Computed values

Crystal	Case	Functional	Remark	log10 k_f(200 °C) in s⁻¹	log10 k_f(300 °C) in s⁻¹	log10 k_f(400 °C) in s⁻¹
the reaction CH3CH(CH3)OH* → CH3CH(CH3)O* + H* on Mo(110) precovered with 2.3 (EtCp) per nm²	1.75 nm² cell	harmonic transition-state theory on RPBE//rev-vdW-DF2	may be too fast, as any rise to the separated fragments isn't counted; the reactant is unbound in this method, so this means little	8.5	9.3	9.8
reaction IrCp(CO)2* → IrCp(CO)* + CO* on Ir(111) precovered with 1.2 (Cp) per nm²	cell cross-section 1.61 nm^2	harmonic transition-state theory on r2SCAN+rVV10//rev-vdW-DF2	the same calculation in rev-vdW-DF2 missed its lab check on clean surfaces' barriers; an adsorbate's ring lies on the surface, and has nearly left its metal; may be too fast, as any rise to the separated fragments isn't counted	8.8	9.6	10.1